| crystal | space group | system | theory | remark | result |
|---|---|---|---|---|---|
| a single Sn adatom on Mo(110) | - | unreacted with the surface | r2SCAN+rVV10 | this method missed its lab check | binding energy against the free atom (positive if bound) 4.65 eV |
| wurtzite-type AlN with magnesium substituted on 16.7% and tantalum on 8.33% of the cation sites | - | single-domain (0001) epitaxial film, -1% biaxial strain, alloy modeled by one Al36Mg8Ta4N48 SQS | PBEsol | the same calculation in r2SCAN+rVV10 missed its lab check | piezoelectric constant d33,f of a clamped film (along its normal) 5.71 pm/V |
| amorphous In-Zn oxide (In:Zn = 1:3) | - | O atom (bonded to 1 In and 3 Zn; 3.06 Å from the defect) (the lower in shift of 2 such) at an O vacancy (charge +2; the missing O was bonded to 1 In and 3 Zn; nearest metals In at 2.1 Å, Zn at 2.3 Å, Zn at 2.7 Å, Zn at 3.1 Å and Zn at 3.2 Å) | r2SCAN | not checked against measurements; a learned potential made the glass; without the cell's charged background, about 0.2 eV higher per unit of positive charge; with the core hole its sign may differ | initial-state O 1s binding-energy shift (relative to its element's mean in the defect-free film) 0.19 eV; initial-state O 1s binding-energy shift (relative to the same atom without the defect) 0.05 eV |
| the gas-phase ion-pair formation e⁻ + SiF(NCO) → SiF⁺ + NCO⁻ + e⁻ | - | - | PBE0-D3(BJ)//ωB97X-D3(BJ) | not checked against measurements | thermochemical threshold energy at 0 K 8.98 eV |
| single Ir adatom on a pseudomorphic Cu monolayer on Ir(111) | - | - | transition-state theory on PBEsol with r2SCAN+rVV10's prefactor | not checked against measurements; the added element's arrangement is assumed; only a scale, as the barrier is under 3 kT | rate per path of hopping in the easiest direction (400 °C) 1.4e+11 s⁻¹ |
| corundum (alumina) | - | Au_i defect, charge +1, atom: Au with 4 O at 2.03 to 2.61 Å, part of the defect | r2SCAN ΔSCF | such values missed their lab check, which had only other elements; the frozen core may make Au's shifts too large | core-level Au 4f binding-energy shift (relative to Au on Al's site at charge -2) 1.31 eV; initial-state part of the Au 4f shift (relative to Au on Al's site at charge -2) 1.34 eV; final-state (screening) part of the Au 4f shift (relative to Au on Al's site at charge -2) -0.03 eV |
| 2H-MoS2 | P63/mmc | Cl on S's site, 2H polytype, at the measured lattice, charge +1 | r2SCAN | - | Bader charge of Mo (mean over 3 atoms 2.5 Å from the defect's centre) 1.25 e; Bader charge of S (one atom 3.1 Å from the defect's centre) -0.62 e; Bader charge of S (mean over 6 atoms 3.2 Å from the defect's centre) -0.61 e; Bader charge of S (mean over 3 atoms 3.5 Å from the defect's centre) -0.63 e; Bader charge of Mo (mean over 2 atoms 4.0 Å from the defect's centre) 1.25 e; Bader charge of S (mean over 4 atoms 4.5 Å from the defect's centre) -0.60 e |
| CH3F on OH/H-terminated Si(100)-(2×1), one of each per dimer, with the OH groups all on one side of the dimer row | - | non-dissociative adsorption, θ = 0.85 nm⁻² | HSE06-D3//r2SCAN+rVV10 | not checked against measurements | adsorption energy (negative if bound) -0.31 eV |
| isolated slab with 5 metal-atom layers built from bulk P21/c HfO2 in the (111) orientation | - | with 3 adsorbed H2O per face in a 49 Å² surface unit cell | r2SCAN+rVV10 | not checked against measurements | mean cation Bader charge in cation layer 1 (counted from the surface, mean of both faces) 2.66 e; mean cation Bader charge in cation layer 2 (counted from the surface, mean of both faces) 2.65 e; mean cation Bader charge in cation layer 3 (counted from the surface, mean of both faces) 2.65 e |
| reaction Al(acac)(CH3)* → Al(CH3)* + acac* on Al-terminated RuAl(100) | - | acac: acetylacetonate | harmonic transition-state theory on RPBE//rev-vdW-DF2 | - | log10 of the forward rate constant in s⁻¹ (200 °C) -4.2; log10 of the forward rate constant in s⁻¹ (300 °C) -0.9; log10 of the forward rate constant in s⁻¹ (400 °C) 1.4; log10 of the backward rate constant in s⁻¹ (300 °C, per site at unit coverages) 13.1 |
| isolated Pt adatom on an unsupported 1T-HfS2 monolayer | - | - | dielectric-dependent range-separated hybrid r2SCAN | - | most stable charge with Fermi level in mid gap 0.00 e; highest stable charge 2 e; lowest stable charge -1 e |
| amorphous In-Ga-Zn oxide (In:Ga:Zn = 1:1:2) | - | O atom (bonded to 1 In, 1 Ga and 1 Zn; 3.10 Å from the defect) at an O vacancy (charge 0; the missing O was bonded to 1 Ga and 2 Zn; nearest metals Ga at 1.5 Å, Zn at 1.6 Å, Zn at 1.7 Å, Zn at 3.2 Å and Ga at 3.3 Å) | HSE06 on r2SCAN geometries | such values missed their lab check; a learned potential made the glass | quadrupole coupling C_Q of ¹⁷O 5.03 MHz |
| H-terminated Si(001)-(2×1) except at the reaction site | - | reaction BCl3(g) → BCl2* + Cl* (dissociative adsorption) at the two atoms of one dimer (bare Ge and bare Ge), slab model with a 2.36 nm² lateral cell | HSE06-D3(BJ)//r2SCAN+rVV10 | not checked against measurements | reaction energy (from the separated reactants to the product) -1.74 eV |
| wurtzite aluminum nitride | P6_3mc, no. 186 | C_N defect, charge 0, spin 1/2, about Cs symmetry, nucleus: C with 4 Al at 1.93 to 2.03 Å, part of the defect and with the most spin | HSE06 | - | principal ¹³C hyperfine value (smallest in size) -35.8 MHz; principal ¹³C hyperfine value (middle in size) -36.5 MHz; principal ¹³C hyperfine value (largest in size) 130 MHz; core-polarization part of the isotropic ¹³C hyperfine coupling -61.8 MHz |
| clean (100) surface of TiN | - | reaction AlHMe2 → C2H6Al* + H* (by C-H scission, on the surface's metal atoms; AlHMe2 = hydridodimethylaluminium), 1.16 nm² of surface per supercell | rev-vdW-DF2//r2SCAN+rVV10 | not checked against measurements | reaction energy (from the separated reactants to the adsorbed products) -0.99 eV |
| disordered RuO2 layer on Ru(0001), with 3.8 OH per nm² (a model of ruthenium's native oxide) | - | reaction O-H* + MoOCl4 → O-MoOCl3* + HCl, 1.57 nm² cell | rev-vdW-DF2//r2SCAN+rVV10 | r2SCAN+rVV10 missed its lab check on barriers; includes a rearrangement of the surface; its electronic state is in doubt; one patch of a glass that a learned potential made; other bonds change too | activation barrier (from the adsorbed state) 0.75 eV |
| Cu | Fm-3m | Mg-H pair (Mg on Cu's site and interstitial H), 108-site supercell, 4.01 Å apart, sharing 1 host neighbour, H beside 6 Cu | RPBE on rescaled r2SCAN geometries | not checked against measurements | binding energy (positive if they attract) 0.002 eV |
| amorphous Al2O3 film on amorphous InGaZnO4 | - | O vacancy with added 2 H (charge +4; 1.8 Å into the amorphous InGaZnO4 from the interface; nearest its centre are O at 1.1 Å, H at 1.3 Å and Ga at 1.3 Å) in a stack | PBEsol on HSE06 geometries | atoms' shifts narrowly missed their lab check; one small model of the interface; includes a wider rearrangement of the stack; atoms move off their sites; the passivant doesn't stay bonded at the defect; the defect has rebonded away from its first site | initial-state O 1s binding-energy shift caused by the defect (one atom 3.0 Å from the defect's centre) 1.30 eV; initial-state In 3d binding-energy shift caused by the defect (one atom 3.1 Å from the defect's centre) 1.34 eV; initial-state Al 2p binding-energy shift caused by the defect (one atom 3.2 Å from the defect's centre) 1.08 eV; initial-state Zn 2p binding-energy shift caused by the defect (one atom 3.3 Å from the defect's centre) 1.60 eV; initial-state Al 2p binding-energy shift caused by the defect (one atom 3.4 Å from the defect's centre) 0.97 eV; initial-state O 1s binding-energy shift caused by the defect (mean over 2 atoms 3.5 Å from the defect's centre) 0.85 eV |
| low-density a-InGaZnO4 (ρ = 5.53 g/cm³) | - | O atom (bonded to 2 Ga and 1 Zn; 3.86 Å from the defect) at an O vacancy holding two H (charge +2; as one H on metal and a hydroxyl; the missing O was bonded to 1 In, 1 Ga and 1 Zn; nearest metals Zn at 1.9 Å, In at 2.1 Å, Ga at 2.7 Å, Zn at 3.4 Å and Zn at 3.4 Å) | LAK on r2SCAN geometries | such values missed their lab check; a learned potential made the glass | quadrupole coupling C_Q of ¹⁷O 4.70 MHz |
| gas-phase dissociative electron attachment e⁻ + Me2S → CH3SCH2 + H⁻ | - | parent molecule: dimethyl sulfide | B2GP-PLYP-D3(BJ)//ωB97X-D3(BJ) | not checked against measurements | thermochemical threshold energy at 0 K 3.37 eV |
| Ru(acac)3 adsorbed on W(110), with half a layer of O in threefold hollows (2×1) | - | coverage 0.59 per nm², intact | vdW-DF2 | not checked against measurements; partly dissociated, with a bond stretched by over 18% | adsorption energy (negative if bound) -1.32 eV |
| gas-phase reaction Ir(hfac)(CO)2 + H2 → IrH(CO)2 + Hhfac | - | hfac: hexafluoroacetylacetonato | ωB97M-V | - | magnitude of the transition state's imaginary frequency 844 cm-1; H-H distance in the transition state (breaking bond) 0.965 Å; Ir-O distance in the transition state (breaking bond) 3.081 Å; O-H distance in the transition state (forming bond) 1.354 Å; Ir-H distance in the transition state (forming bond) 1.707 Å |
| the gas-phase reaction GeCl3(StBu) → GeCl3 + StBu | - | - | a collision-limit estimate on CCSD(T)//PBE0-D3(BJ) | not checked against measurements | log10 of an upper bound on the high-pressure rate constant in s⁻¹ (200 °C) -14.3; log10 of an upper bound on the high-pressure rate constant in s⁻¹ (300 °C) -8.4; log10 of an upper bound on the high-pressure rate constant in s⁻¹ (400 °C) -4.2 |
| gas-phase reaction Rh(hfac)(C2H4)2 → Rh(hfac)(C2H4) + C2H4 | - | hfac: hexafluoroacetylacetonato | ωB97M(2)//PBE0-D3(BJ) | not checked against measurements | bond dissociation enthalpy at 298 K 191.5 kJ/mol |